trigonal BaSrMgF$_{6}$ [P$\bar{3}$1c, #163] / DFT (r2SCAN) / bulk over shear modulus: 2.57 / longitudinal sound speed: 4.58 km/s / transverse sound speed: 2.32 km/s / mean sound speed: 2.60 km/s / Debye temperature: 298 K / minimum lattice thermal conductivity: 0.76 W/(m K)
tetragonal SrSn$_{2}$Bi [P4/mmm, #123] / r2SCAN+rVV10 (remark: metallic, and in good metals electrons carry most of the heat) / bulk over shear modulus: 2.55 / longitudinal sound speed: 3.05 km/s / transverse sound speed: 1.55 km/s / mean sound speed: 1.74 km/s / Debye temperature: 168 K / minimum lattice thermal conductivity: 0.36 W/(m K)